First-principles data

| Compound | Space group | Case | Functional | Remark | Result |
|---|---|---|---|---|---|
| TcSrO₃ | #12 | (1 0 0) surface plane, 12.2 Å slab | DFT (LDA) | doubtful: it includes the strain energy of another functional's geometry | surface energy σ 0.56 J/m² |
| ordered Cd₀.₂₅Hg₀.₇₅Se₀.₅Te₀.₅ | #160 | - | DFT (r2SCAN) | - | average volume per atom 32.3 Å^3/atom |